Calculated properties

1. ScNi₂B₂ (space group I4/mmm): r2SCAN+rVV10 (remark: the magnetic order is undecided) magnetization M 0.05 Bohr magnetons per atom
2. LiBiO₂ (space group Cc): rev-vdW-DF2 formation energy from the elements -1.49 eV/atom
3. LiRhPtAs (space group P4/nmm): r²SCAN mean atomic volume 13.6 Å3/atom
4. Mn2OICl (space group I4mm): r²SCAN maximum atomic magnetic moment μ_max 3.97 μB, Js 0.00 T, energy by which FM order is favored over the best competing order -153 meV per magnetic atom
5. TaIrGe (space group F-43m): r²SCAN elastic shear modulus 85.8 GPa, Young's modulus 227 GPa
6. defect chalcopyrite Hg2GeSe4 (space group I-4): PBE density 6.64 g/cm³, signed distance to the hull of all other phases (positive above) -4 meV per atom, E_coh per atom 2.32 eV/atom [observed: density 7.2 g/cm³ (tetragonal, low-temperature modification, calculated from X-ray cell)]
7. TlBa₂NbO₆ (space group Fm3̄m): r²SCAN decomposition energy per O₂ released 2.86 eV per molecule, mass loss as O₂ in the first decomposition step 2.4 %
8. CaCu(CO3)2 (space group P-1), temperature: 300: PET-OMat, anharmonic (SCPH), static frequency at 300 K (on a structure that the potential relaxed and DFT didn't) static frequency of the lowest Γ-point optical phonon at 300 K from SCPH with a machine-learned potential 40 cm⁻¹
9. RhSn₄ (space group C2/m): r²SCAN mean atomic volume 24.5 Å3/atom
10. NdSbO₄ (space group P2₁/c): r²SCAN formation energy from the elements -2.55 eV/atom
11. Cs₅(N₃)Se₂ (space group I4/mcm): HSE06 under pressure (with r2SCAN's cells and pressures) dE_g/d ln V of the lowest direct gap (HSE06) 0.65 eV
12. Rb₄OBr₂ (space group I4/mmm): G0W0 with the Bethe-Salpeter equation (from r2SCAN) computed optical band gap (G0W0-BSE) 1.87 eV, lowest G₀W₀-BSE excitation energy at Q = 0 1.87 eV, computed electron–hole binding energy counted in the optical gap E_opt 0.60 eV
13. GdCo₂Ni₂B₄ (space group Pmmn): r²SCAN mean atomic volume 9.8 Å3/atom
14. AuCu3-type ScIn3 (space group Pm-3m): PBE formation energy from the elements -0.31 eV/atom
15. LuP₃O₉ (space group Cc): r²SCAN magnetization M 0.00 Bohr magnetons per atom
16. TiTa₃C₄ (space group Pm3̄m): r²SCAN incompressibility 323 GPa